- BaPbCo2Fe2F12 (Cc, no. 9), (11-1) facet: r2SCAN meta-GGA (remark: may be polar) surface energy 0.5 J/m²
- MnMo2O4 (Fd-3m): r2SCAN+U shear modulus 38 GPa, Young's modulus 105 GPa
- ZnFe2O4 (ZFO) (Fd-3m, no. 227): PBEsol, with faces that a learned potential relaxed and DFT didn't formation energy of a 5 nm particle, from slabs that a learned potential relaxed and DFT didn't -1.227 eV per atom
- Pd6Ge2Te (P-62m): HSE06 hybrid DFT computed band gap 0.0 eV
- Y2ZrO5 (Cmcm): HSE06 hybrid DFT computed band gap 5.8 eV
- HfTe8 (P-31m, no. 162): r2SCAN+rVV10 volume 33 Å³ per atom
- Ta48Ge15Sb (P1, no. 1): r2SCAN meta-GGA bulk modulus 211 GPa
- Ca3MoO6 (R-3, no. 148), (21-34) facet: r2SCAN meta-GGA surface energy 0.9 J/m²
- YCu2O4 (C2/c, no. 15), (110) facet: r2SCAN+U+rVV10 (remark: may be polar) surface energy 1.8 J/m²
- OsPt3Sb3As3Te2 (P21): r2SCAN+rVV10 formation energy -0.4 eV per atom
- half-Heusler LuPtSb, (111) facet: r2SCAN meta-GGA (remark: may be polar) surface energy 1.5 J/m²
- Sc2Mo3N6 (P63/mcm, no. 193): r2SCAN meta-GGA density 6.48 g/cm³, cohesive energy 6.18 eV/atom
- Zr3O3N2 (Cmcm, no. 63): r2SCAN meta-GGA formation energy -2.9 eV per atom
- SmPt3Ge (P4mm, no. 99), (001) facet: r2SCAN meta-GGA surface energy 1.2 J/m²
- In7SnCAs7S32 (P1), (-111) surface: r2SCAN+rVV10 surface energy 0.4 J/m²
- CaGa2O(BO3)2 (R-3c): r2SCAN meta-GGA density 3.16 g/cm³, energy above competing phases 38 meV/atom, cohesive energy 5.88 eV/atom
- Cs2Ca2SbAs (Pmma, no. 51): r2SCAN+rVV10 formation energy -1.1 eV per atom
- LaDyO3 (lanthanum dysprosium oxide) (Pnma, no. 62): r2SCAN meta-GGA density 7.60 g/cm³, energy above competing phases 18 meV/atom
- Ni2MoO6 (Pbcn): r2SCAN+U largest atomic moment 1.66 μB, magnetisation 0.00 T, lead of parallel spins over the best other order -1 meV per magnetic atom
- HfFe2Si2 (I4/mmm, no. 139): r2SCAN meta-GGA (remark: with spin-orbit coupling) energy above competing phases 43 meV/atom
- ordered Mg0.8Cd0.2O (I4/m, no. 87): a learned potential, on a structure that the potential relaxed and DFT didn't volume by a learned potential, on a structure that it relaxed and DFT didn't 10.00 Å³ per atom, formation energy by a learned potential, on a structure that it relaxed and DFT didn't -2.688 eV per atom, energy above rivals by a learned potential, on a structure that it relaxed and DFT didn't 73 meV per atom
- B2 VRu, (111) facet: r2SCAN meta-GGA surface energy 2.8 J/m²
- Mn2Co3Ni (Cmmm, no. 65), (131) facet: r2SCAN meta-GGA work function 4.6 eV
- Ba3IrO6 (P21/c): r2SCAN+rVV10 bulk modulus 100 GPa
- Li8Ca5MgSi4N12 (C2/m): r2SCAN meta-GGA energy above competing phases 33 meV/atom, cohesive energy 4.48 eV/atom
- ThHf2O6 (C2/c, no. 15): HSE06 hybrid DFT (remark: without LO-TO splitting) highest zone-center phonon 765 cm⁻¹
- Hg4Ir4O13 (F-43m): r2SCAN meta-GGA formation energy -0.7 eV per atom
- NaLiTlMgSbSe4 (P63mc, no. 186), (10-10) facet: r2SCAN meta-GGA ionization energy 4.5 eV
- LiLu2BiO6 (P21/c, no. 14), (112) facet: r2SCAN meta-GGA (remark: perhaps lowered by a distortion) surface energy 1.1 J/m²
- Li2CuP (P63/mmc, no. 194): rev-vdW-DF2 magnetic moment 0.0 μB per atom
- SrMgTaN3 (Cmcm): a learned potential, on slabs that it relaxed and DFT didn't mean surface energy of the equilibrium shape, from slabs that a learned potential relaxed and DFT didn't 1.20 J/m², share of the equilibrium shape on its main form of face, from slabs that a learned potential relaxed and DFT didn't 42 %, flatness of the equilibrium shape, from slabs that a learned potential relaxed and DFT didn't 1.43, elongation of the equilibrium shape, from slabs that a learned potential relaxed and DFT didn't 1.22, sphericity of the equilibrium shape, from slabs that a learned potential relaxed and DFT didn't 0.83
- Ni2Cu2Zn3 (I4/mmm, no. 139): r2SCAN meta-GGA formation energy -0.2 eV per atom